We ran r²SCAN on HfZrIr3W (R3m, #160) and found that its calculated electronic band gap is 0.00 eV.

When K2CdO2(0 1 0) surface (Pbcn, #60) (film thickness 9.2 Å) is calculated with DFT-LDA, the calculated electronic band gap is 1.40 eV.

When Ru6Al5P(0 0 1) surface (Immm, #71) (film thickness 12.5 Å) is calculated with HSE12s, the calculated electronic band gap is 0.00 eV.

When NaSO4(0 0 1) surface (P-1, #2) (film thickness 5.8 Å) is calculated with HISS, the calculated electronic band gap is 7.92 eV.

We ran r²SCAN+SOC on the (110) surface of Ti4TaAl5 (P4/mmm) (4.0 Å film) and found that its calculated electronic band gap is 0.00 eV.

We ran HSEsol on PdRhNi2AsP (P4mm, #99) and found that its calculated electronic band gap is 0.00 eV.

When Ba2Cu2HfS5(0 1 0) surface (C2/m, #12) (film thickness 3.9 Å) is calculated with HISS, the calculated electronic band gap is 3.28 eV.

We ran HSE on Fe2Pd8Sb (C2/m) and found that its calculated electronic band gap is 0.00 eV.

We ran HSE on CaRh2Al2 (P4/mbm) and found that its calculated electronic band gap is 0.00 eV.

When ScInSe2(11-20) surface (R-3m, #166) (film thickness 7.7 Å) is calculated with DFT-LDA, the calculated electronic band gap is 0.96 eV.

When Ti2TaFe(1 1 0) surface (P4/mmm, #123) (film thickness 6.3 Å) is calculated with HSE, the calculated electronic band gap is 0.00 eV.

We ran HSE on In3AlN3P(11-20) surface (P3m1, #156) (film thickness 8.9 Å) and found that its calculated electronic band gap is 0.78 eV.

We ran HSE on RbCuMnTe2 (F222, #22) and found that its calculated electronic band gap is 1.77 eV.

When the (100) surface of Ni4Cu3 (I4/mmm) (3.7 Å film) is calculated with HSE, the calculated electronic band gap is 0.00 eV.

We ran HSE on Ag2Cu7(11-20) surface (R-3, #148) (film thickness 4.6 Å) and found that its calculated electronic band gap is 0.00 eV.

We ran MS-PBEl on Sr4Pd2Au (R-3m, #166) and found that its calculated electronic band gap is 0.00 eV.

We ran r²SCAN on BaCuSn(1 1 0) surface (C2/m, #12) (film thickness 8.3 Å) and found that its calculated electronic band gap is 0.00 eV.

We ran DFT-LDA on Hg2SSe(1 1 0) surface (I-42d, #122) (film thickness 6.4 Å) and found that its calculated electronic band gap is 0.75 eV.

When MgHgS2(0 1 0) surface (Cm, #8) (film thickness 9.4 Å) is calculated with HSE (remark: doubtful: the cell's symmetry or starting geometry may have kept it from a lower structure), the calculated electronic band gap is 2.34 eV.

We ran r²SCAN on the (010) surface of MoIr5 (C2/m) (7.7 Å film) and found that its calculated electronic band gap is 0.00 eV.

We ran HSE on the (100) surface of orthorhombic ZnSnN2 (Pna21) (8.8 Å film) and found that its calculated electronic band gap is 0.86 eV.

We ran HSE on Cu3AgHg2Si2Se4Te4 (C2, #5) and found that its calculated electronic band gap is 1.00 eV.

We ran r²SCAN on the (101) surface of LaAu2Ag2 (I4/mmm) (11.5 Å film) and found that its calculated electronic band gap is 0.00 eV.

We ran DD-r²SCANH on AlGaSiO5 (Cmc2_1, #36) and found that its calculated electronic band gap is 7.87 eV.